When tetragonal ZrAs2 [P4/nmm, no. 129] is calculated with DFT (r2SCAN), the interband contribution to ε_2 at 3 eV is 18 and the interband contribution to ε_2 at 5 eV is 14. We ran DFT (r2SCAN) on tetragonal YNb2Fe2 [I4/mmm, no. 139] and found that its interband contribution to ε_2 at 3 eV is 23 and its interband contribution to ε_2 at 5 eV is 9.8. We ran DFT (r2SCAN) on tetragonal La2Sc2CSb2 [I4/mmm, no. 139] and found that its interband contribution to ε_2 at 3 eV is 11 and its interband contribution to ε_2 at 5 eV is 8.1. We ran DFT (r2SCAN) on Zr6PtC4 [Cmcm] and found that its interband contribution to ε_2 at 3 eV is 12 and its interband contribution to ε_2 at 5 eV is 9.8.